First-principles data

Q: What does r²SCAN give for the CuAl2-type Ta2Ni(110) surface (I4/mcm, tetragonal)?
A: The r2SCAN molecular adsorption energy of H2 is -0.27 eV.

Task: estimate the r²SCAN result for orthorhombic Zr4Ge3Si5 (Amm2, orthorhombic).
Answer: calculated density 5.78 g/cc, ΔE vs. competing phases 23 meV atom⁻¹, crystal binding energy relative to isolated atoms 5.44 eV/atom and Fermi-level density of states 0.21 per eV per atom